Nd-substituted wurtzite AlN (4.17% cation-site substitution) (zero pressure, single Al<sub>46</sub>Nd<sub>2</sub>N<sub>48</sub> SQS realization, lowest switching path found with all atoms free to move independently, 48 f.u.) was studied in HSE06 on r²SCAN+rVV10 geometries (remark: 4f levels left out), where its computed band gap (at the transition state) equals 4.7 eV. ZrO<sub>2</sub> (polar orthorhombic, No. 29) doped with Ba and Mo on 3.12% and 3.12% of the cation sites respectively (unstressed, one Zr<sub>30</sub>BaMoO<sub>64</sub> SQS, uniform polarization inversion, polar → tetragonal → reversed polar) was studied in HSE06 on r²SCAN+rVV10 geometries, where its computed band gap (at the transition state) equals 3.4 eV. Within HSE06 on r²SCAN+rVV10 geometries, HfO<sub>2</sub> (polar orthorhombic, No. 29) doped with Ca and Nb on 3.12% and 6.25% of the cation sites respectively (at zero stress, one Hf<sub>29</sub>Nb<sub>2</sub>CaO<sub>64</sub> SQS realization, spatially uniform switching, roles of polar and spacer layers exchanged) (remark: another path to the same state is lower) is found to have a computed band gap (at the transition state) of 5.1 eV. Mg-substituted wurtzite BeO (41.7% cation-site substitution) (stress-free, single Be<sub>28</sub>Mg<sub>20</sub>O<sub>48</sub> special quasirandom structure, collective polarization reversal through the hexagonal-BN-like intermediate) was studied in HSE06 on r²SCAN+rVV10 geometries, where its computed band gap (at the transition state) equals 5.9 eV. Hf<sub>0.75</sub>Zr<sub>0.25</sub>O<sub>2</sub>:La (Pca2₁, 12.5% cation-site substitution, 3.12% of O sites vacant for charge balance) (σ = 0, single SQS configuration, Hf<sub>21</sub>Zr<sub>7</sub>La<sub>4</sub>O<sub>62</sub>) was studied in HSE06 on r²SCAN+rVV10 geometries (remark: not checked against measurements), where its computed band gap (counting any defect levels) equals 5.5 eV. Within DD-PBE0 on r²SCAN+rVV10 geometries, (Sc, V) co-doped rutile TiO<sub>2</sub> with 1 Sc and 1 V on Ti sites in 16 formula units (lowest in energy of the arrangements tried, relaxed to σ<sub>ij</sub> = 0, Cm space group) (remark: not checked against measurements) is found to have a computed band gap of 2.8 eV. a bilayer of WSiGeN4 (N-Ge-N-W-N-Si-N from the bottom) on WSiGeN4 (N-Si-N-W-N-Ge-N from the bottom) in AbBcBbA CbBaBbC stacking (sites lettered from the bottom, anions in capitals) was studied in optB86b-vdW (remark: not checked against measurements), where its computed band gap equals 1.6 eV. ferroelectric orthorhombic HfO<sub>2</sub> (space group Pca21) with 6.25% of the anion sites occupied by S (supercell of Hf<sub>32</sub>O<sub>60</sub>S<sub>4</sub>, σ<sub>ij</sub> = 0 for all components) was studied in HSE06 (remark: not checked against measurements), where its computed band gap (counting any defect levels) equals 4.0 eV. Within HSE06 on r²SCAN+rVV10 geometries, Zn-substituted wurtzite BeO (25% cation-site substitution) (zero pressure, single Be<sub>36</sub>Zn<sub>12</sub>O<sub>48</sub> SQS realization, lowest switching path found with all atoms free to move independently, 48 f.u.) is found to have a computed band gap (at the transition state) of 5.8 eV. wurtzite GaN with 25% Be and 25% Hf on the cation sublattice (stress-free, single Ga<sub>24</sub>Be<sub>12</sub>Hf<sub>12</sub>N<sub>48</sub> special quasirandom structure, collective polarization reversal through the hexagonal-BN-like intermediate) was studied in HSE06 on r²SCAN+rVV10 geometries, where its computed band gap (at the transition state) equals 2.2 eV. Within r²SCAN+rVV10, polar orthorhombic (Pca21) ZrO2 with Al on 3.12% of the cation sites and H on 1.56% of the anion sites (stress-free, one quasi-random Zr31AlO63H cell) (remark: not checked against measurements) is found to have a computed band gap (counting any defect levels) of 4.2 eV. ZrO<sub>2</sub> in the antipolar Pbca structure, dual-substituted on the cation sublattice with 6.25% Sr and 12.5% Nb (σ = 0, single SQS configuration, Zr<sub>26</sub>Nb<sub>4</sub>Sr<sub>2</sub>O<sub>64</sub>) was studied in HSE06 on r²SCAN+rVV10 geometries (remark: not checked against measurements), where its computed band gap (counting any defect levels) equals 4.0 eV. Hf<sub>0.5</sub>Zr<sub>0.5</sub>O<sub>2</sub> in the antipolar Pbca structure, dual-substituted on the cation sublattice with 6.25% Mg and 12.5% Ta (σ = 0, single SQS configuration, Hf<sub>13</sub>Zr<sub>13</sub>Ta<sub>4</sub>Mg<sub>2</sub>O<sub>64</sub>) was studied in r²SCAN+rVV10 (remark: not checked against measurements), where its computed band gap (counting any defect levels) equals 3.7 eV. rock salt-type GaN:Ca,Nb (16.7% Ca, 8.33% Nb, relative to all cations) (σ = 0, single SQS configuration, Ga<sub>36</sub>Ca<sub>8</sub>Nb<sub>4</sub>N<sub>48</sub>) was studied in PBEsol (remark: the same calculation in HSE06 missed its lab check), where its computed band gap (counting any defect levels) equals 1.6 eV. Within r²SCAN+rVV10, Ba:Hf<sub>0.5</sub>Zr<sub>0.5</sub>O<sub>2</sub> in the antipolar Pbca phase, 3.12 cation% Ba, with compensating V_O on 1.56% of O sites (epitaxial constraint: polar phase (001), biaxial strain +3%, orientation of lowest energy for this phase, 1 SQS, Zr<sub>16</sub>Hf<sub>15</sub>BaO<sub>63</sub>) (remark: not checked against measurements) is found to have a computed band gap (counting any defect levels) of 4.3 eV. Within LDA, wurtzite GaN with 12.5% Be and 12.5% Ge on the cation sublattice (σ = 0, single SQS configuration, Ga<sub>36</sub>Be<sub>6</sub>Ge<sub>6</sub>N<sub>48</sub>) (remark: the same calculation in HSE06 missed its lab check) is found to have a computed band gap (counting any defect levels) of 1.8 eV.